DFT results

1. B27-TiB: r²SCAN Drude plasma frequency 4.5 eV, root-mean-square Fermi velocity 0.42 ×10⁶ m/s, density of states at the Fermi level for both spins 0.45 per eV per atom, electron–phonon coupling constant λ 0.29, electron–phonon transport coupling constant λtr 0.34, phonon energy at which the cumulative transport electron-phonon coupling reaches half its total 34 meV
2. Mo2Si (space group I4/mcm): r²SCAN plasma frequency along the a axis 4.0 eV, plasma frequency ωp along c 6.2 eV